Simulation summary

Calculations on the (010) surface plane of TaFeCo intermetallic (space group Imma) with DFT (r2SCAN) yield a specific surface energy of 2.8 J/m^2.
With r²SCAN+U, we obtain for Ni5MnO6 (space group P-3m1) a magnetic moment of 0.0 μB per atom.
With DFT (r2SCAN), we obtain for Y9C3O2NF6 (space group P1) a magnetic moment of 0.0 μB per atom.
Calculations on the (001) surface plane of gallium tin antimonide (GaSn₂Sb) (space group I4̄2d) with DFT (r2SCAN) (remark: on the GaSb side of (001), next to Ga and Sb) yield a r2SCAN final-state (FS) energy of H₂ split into neighbouring adsorbates of 0.12 eV.
With DFT (r2SCAN), we obtain for CaW₄Ru₄₅Os₆ intermetallic (space group P6̄m2) a ΔH_f of 0.0 eV per atom.
Calculations on tantalum silicide (TaSi₂) (space group Cmcm) with DFT (r2SCAN) yield a ρ_calc of 8.80 g/cm3, an E_coh of 6.02 eV per atom and an electronic density of states at the Fermi level N(E_F) of 0.367 per eV per atom. Experiment gives TaSi2 (C40, P6222) a density of 9140 kg/m³.
Calculations on Ba2Pt3O8 (space group R-3m) with DFT (r2SCAN) yield a magnetic moment of 0.0 μB per atom.
Calculations on Ti₄SiN₂ (space group Cmcm) with DFT (r2SCAN) yield a ΔH_f of -1.4 eV per atom.
Calculations on the (321) surface plane of VW₄Ge₂Si (space group I4/mcm) with DFT-PBEsol yield a specific surface energy of 2.3 J/m^2.
With r²SCAN+rVV10, we obtain for LiHg₂₂Cd₈CmS₃₂ (space group P4̄2m) a ρ_calc of 6.72 g/cm3, a formation energy with respect to competing phases of 52 meV per atom and an E_coh of 2.49 eV per atom.
Calculations on sodium thallium fluoride (Na₃TlF₆) (space group P2₁/c) with r²SCAN+rVV10 yield a calculated E_g of 4.3 eV.
Calculations on MnPt₄ intermetallic (space group R3̄m) with DFT (r2SCAN) yield a magnetic moment of 0.0 μB per atom.
Calculations on the (010) surface of HgGaS2Cl (space group Pmn21) with r²SCAN+rVV10 yield a semi-local DFT ionization potential (IP) of 7.17 eV and an E_vac − E_CBM (semilocal DFT) of 5.55 eV.
Calculations on the (11̄0) surface plane of In₈Ge₆O₂₀(BO₄)(PO₄) (space group P1) with DFT (r2SCAN) (remark: may be polar) yield a specific surface energy of 1.1 J/m^2.
Calculations on copper gallium germanide (Cu₆GaGe) (space group P6̄m2) with DFT (r2SCAN) yield a ρ_calc of 8.87 g/cm3, a formation energy with respect to competing phases of 16 meV per atom, an E_coh of 3.80 eV per atom and an electronic density of states at the Fermi level N(E_F) of 0.30 per eV per atom.
With DFT (r2SCAN), we obtain for the (210) surface plane of NdAcON (space group P4/mmm) a specific surface energy of 0.9 J/m^2.
Calculations on rubidium silver phosphide (Rb₁₃Ag₂P₅) (space group P3̄m1) with r²SCAN+rVV10 yield an elastic shear modulus of 8 GPa and a tensile modulus of 21 GPa.
Calculations on Bi₁₀Ge₄O₂₃ (space group P1) with DFT (r2SCAN) yield a cell volume per atom of 15 Å3/atom.
Calculations on ordered In₀.₅Al₀.₅Te (space group P6₃mc) with hybrid DFT (HSE06) yield a calculated E_g of 1.7 eV.
Calculations on CuBS₂ (space group P4₁2₁2) with r²SCAN+rVV10 yield a ΔH_f of -0.4 eV per atom.
Calculations on silver copper aluminum telluride (AgCuAl₂Te₄) (space group I4̄) with hybrid DFT (HSE06) yield a calculated E_g of 2.1 eV.
Calculations on the (001) surface plane of Ni₂Pd₃Te₅Se₅ (space group Cm) (spin-restricted) with r²SCAN+rVV10 yield a specific surface energy of 0.4 J/m^2.
Calculations on lanthanum copper scandium oxide (La₂CuScO₆) (space group P2₁/c) with DFT (r2SCAN) yield a cell volume per atom of 12 Å3/atom.
Calculations on Mn(SO₄)₂ (space group P3̄) with r²SCAN+U+rVV10 yield a cell volume per atom of 12 Å3/atom.
Calculations on sodium indium antimonide (NaIn₇Sb₇) (space group P3m1) with r²SCAN+rVV10 yield a ΔH_f of -0.2 eV per atom.
With DFT (r2SCAN), we obtain for AlSi₂₉C₂₉N (space group Cm) a calculated E_g of 2.7 eV.
With r²SCAN+rVV10, we obtain for the (100) surface plane of (COS)(CO₂)₇ (space group P2₁) a specific surface energy of 0.1 J/m^2.
Calculations on the (201) surface plane of FeGa intermetallic (space group P4/mmm) with DFT (r2SCAN) yield a specific surface energy of 1.4 J/m^2.
With DD-r²SCANH with spin-orbit coupling, we obtain for Na₄CuSc₂In₃ZrS₁₂ (space group P2₁/m) a calculated E_g of 2.2 eV.
With r²SCAN+rVV10, we obtain for KSiB₅ (space group P4mm) a cell volume per atom of 12 Å3/atom.
Calculations on MgIn₄ON₄ (space group Imm2) with r²SCAN+rVV10 yield a cell volume per atom of 15 Å3/atom.
Calculations on Zr₈B₅AsN₄ (space group P6₃/mmc) with r²SCAN, for its lowest face yield a surface energy of 1.57 J/m^2 and a workfunction ϕ of 5.10 eV.